rev-vdW-DF2 gives SnSiS2Se2 (space group P2/m, #10) (remark: doubtful) a hole mass (harmonic mean over directions) of 0.975 m_e.

PBEsol predicts that CsAuSe (space group Cmcm) has a hole mass (harmonic mean over directions) of 0.751 m_e.

r²SCAN predicts that Li2Cu2NCl (space group Immm, #71) (biaxially strained by +1.5% in the (010) plane) (remark: doubtful) has a hole mass (harmonic mean over directions) of 1.408 m_e.

r²SCAN+rVV10 gives Ba2ZrTiO6 (space group P4/mmm, #123) (+3% [001] uniaxial strain, lateral dimensions fixed) (remark: doubtful) a hole mass (harmonic mean over directions) of 1.312 m_e.

PBE predicts that zinc-blende ZnS (space group F-43m) (-1.6% uniaxial strain along [001]) has a hole mass (harmonic mean over directions) of 0.362 m_e, an energy relative to the unstrained cell of 0.924 meV/atom and a uniaxial stress, positive in tension of -0.866 GPa. As measured, unstrained ZnS (zincblende, F-43m) has a hole mass of 0.59 m_e (300 K).

WC gives CsMgF3 (space group Pm-3m) (-3% uniaxial strain along [111]) a hole mass (harmonic mean over directions) of 1.158 m_e.

rSCAN predicts that Tl3AsS3 (space group R3m, #160) has a hole mass (harmonic mean over directions) of 0.404 m_e.

r²SCAN predicts that Zr3Si5C8 (space group P3m1, #156) (+2% [0001] uniaxial strain, lateral dimensions fixed) has a hole mass (harmonic mean over directions) of 0.398 m_e.

PBEsol predicts that ordered In0.4Ga0.6P (space group R3m, #160) (biaxially strained by -0.75% in the (0001) plane) has a hole mass (harmonic mean over directions) of 0.189 m_e, an energy relative to the unstrained cell of 1.301 meV/atom and a mean in-plane stress, positive in tension of -1.237 GPa.

PBEsol predicts that MgZnSn4O10 (space group Amm2) (-1% biaxial strain in the (001) plane) (remark: doubtful) has a hole mass (harmonic mean over directions) of 1.524 m_e.

r²SCAN gives K3InCl6 (space group Fm-3m, #225) (under 1.5 GPa pressure) (remark: doubtful) a hole mass (harmonic mean over directions) of 1.947 m_e.

LAK gives KSrHfBiO6 (space group P4_2/mmc, #131) a hole mass (harmonic mean over directions) of 1.482 m_e.

PBE gives TiBr4 (space group C2/c) (+2.4% biaxial strain in the (001) plane, other dimensions held) (remark: doubtful) a hole mass (harmonic mean over directions) of 1.087 m_e.

PBE gives ordered Hf0.5Ti0.5O2 (space group P2/c, #13) (uniaxial [001] strain of -0.5%) (remark: doubtful) a hole mass (harmonic mean over directions) of 1.880 m_e.

MS2 gives LaHfNO2 (space group Pmma, #51) (in the unit cell of LaTiNO2) a hole mass (harmonic mean over directions) of 0.545 m_e.

PBEsol gives PbGeSi4N8 (space group Pm, #6) a hole mass (harmonic mean over directions) of 1.587 m_e.